CeAcN2I (space group No. 11) by r²SCAN+rVV10 → mean atomic volume 25.8 Å3/atom